1. NaCl (space group P63mc), on the lattice of AgCl: r²SCAN computed E_gap 5.85 eV; vs observed: unstrained NaCl (cubic, Fm-3m): band gap 8.8 eV